Within PET-OMAD-S (machine-learned potential), BiGaPSb (Pmm2) is found to have a lowest q = 0 optical phonon frequency ν_opt (minus sign if imaginary) of 48.84 cm-1.
CoCu intermetallic (#12) was studied in EAM (force field), where its lowest q = 0 optical phonon frequency ν_opt (minus sign if imaginary) equals 122.0 cm-1.
Within DFT (PBE), zinc-blende CuCl (F-43m) (-0.75% biaxial strain in the (110) plane) is found to have a lowest q = 0 optical phonon frequency ν_opt (minus sign if imaginary) of 133.4 cm-1.
ThRu2 (Fd-3m) (+2% biaxial strain in the (001) plane, other dimensions held) was studied in r2SCAN meta-GGA, where its lowest q = 0 optical phonon frequency ν_opt (minus sign if imaginary) equals 32.79 cm-1.